| crystal | space group | system | theory | remark | mean electron effective mass [electron masses] | observed |
|---|---|---|---|---|---|---|
| CuGe2O5 | P-1, triclinic | - | r²SCAN | - | 1.71 | - |
| Rb2LiRhF6 | Fm-3m, cubic | - | TASK | - | 4.12 | - |
| GeH3Cl | Cmc21, orthorhombic | under an applied pressure of 4 GPa | r2SCAN+D3(BJ) | doubtful | 0.49 | - |
| MgZn6Te7 | R3m, rhombohedral | (11-20) in-plane biaxial strain of +2.25%, no out-of-plane cell relaxation | GGA-PBEsol | - | 0.08 | - |
| BeCd5Te6 | P3m1, trigonal | - | LDA | - | 0.06 | - |
| C7H4Br2S | P21/m, monoclinic | - | HSE06+D3(BJ) | - | 1.78 | - |
| ordered Cs2AuSb0.5P0.5 | Amm2, orthorhombic | - | GGA-PBEsol | - | 0.44 | - |
| GeSe2 | Fdd2, orthorhombic | [100]–[010] shear strain: +1.8% | GGA-PBEsol | - | 1.01 | - |
| ordered Rb0.5K0.5CuC2 | P-4m2, tetragonal | under an applied pressure of 4 GPa | rSCAN | - | 0.31 | - |
| γ-N | - | - | r2SCAN+D3(BJ) | - | 1.20 | - |
| Al5AsSb4 | I-4 | - | GGA-PBEsol | doubtful | 0.34 | - |
| KNbO3 | P4mm | - | WC | doubtful: the cells may differ in a second way, such as a distortion that only some of them made, so their differences needn't come from the stated change | 0.40 | - |
| KInP2S7 | C2 | at 2 GPa | LDA | - | 0.91 | - |
| C34H44 | P-1, triclinic | under an applied pressure of 3 GPa | r2SCAN+D3(BJ) | - | 2.26 | - |
| CBr3F | Pnma, orthorhombic | - | PBEsol+D3(BJ) | doubtful | 2.79 | - |
| Au2CO3 | P21/m, monoclinic | - | LDA | - | 0.94 | - |
| SrTa4O11 | P6322, hexagonal | -1% strain applied along the [1-100] axis | GGA-PBEsol | - | 4.16 | - |
| CdB2O4 | I4/m, tetragonal | -3.6% [001] uniaxial strain, lateral dimensions fixed | HSE06 | - | 0.64 | - |
| MgCd5ZnTe7 | R3m, rhombohedral | +2% strain applied along the [11-20] axis | GGA-PBEsol | - | 0.07 | - |
| SiF4 | C2/c, monoclinic | +1% biaxial strain parallel to (001) | rVV10 | - | 0.63 | - |
| ordered Hf0.5Zr0.5GeO4 | Pm, monoclinic | - | r²SCAN | doubtful | 0.83 | - |
| wurtzite CdTe | P63mc | - | GLLB-SC | - | 0.08 | CdTe (zincblende, F-43m): electron mass 0.11 m_e (300 K) |
| BeGa2Te4 | I-4, tetragonal | (001) in-plane biaxial strain of +2%, no out-of-plane cell relaxation | LDA | doubtful | 0.25 | - |
| Bi2SbGaS6 | R3m | at 6 GPa | r2SCAN+D4 | doubtful: the gap is so narrow that the bands may be inverted | 0.23 | - |
| LiScRhSb | F-43m, cubic | - | r²SCAN | - | 0.48 | - |
| Al6Te2Se3S | P3m1, trigonal | (0001) in-plane biaxial strain of +2%, no out-of-plane cell relaxation | HSEsol | - | 0.44 | - |
| Li2GeCl4 | I4/mmm, tetragonal | in the unit cell of Li2GeBr4 | LDA | - | 0.30 | - |
| C10H8Br2Cl2P2Pt | P-1, triclinic | - | r²SCAN | - | 1.10 | - |
| Zn3SnSe4 | I-42m, tetragonal | - | r²SCAN | - | 0.35 | - |
| AtBr2Cl | Cmc21, orthorhombic | - | LDA | doubtful: it relaxed to a cell whose proportions differ from the given one's by over 8% | 0.30 | - |
| orthorhombic ZnGeN2 | - | - | GGA-PBEsol | - | 0.18 | - |
| CaCdOS | P63mc, hexagonal | +1.5% [0001] uniaxial strain, lateral dimensions fixed | r²SCAN | - | 0.29 | - |